Q: What does PW91 give for the (100) surface of In2O3 [C2/m, #12] (11.6 Å thin film) (remark: doubtful: it includes the strain energy of another functional's geometry)?
A: The surface energy is 0.74 J/m2.

Q: What does r2SCAN+rVV10 give for the (001) surface of Nb2Ti3N5 [Immm, #71] (22.8 Å thin film) (remark: doubtful: it includes the strain energy of another functional's geometry)?
A: The surface energy is 3.00 J/m2.

Q: What does MACE-MPA-0 (machine-learned potential) give for the (010) surface of HgPb3SeTe3 [Amm2, #38] (18.2 Å thin film)?
A: The surface energy is 0.18 J/m2.

Q: What does DFT-PBE give for the (11-20) surface of K2Sn2AsSb [P3m1] (4.3 Å film)?
A: The surface energy is 0.29 J/m2.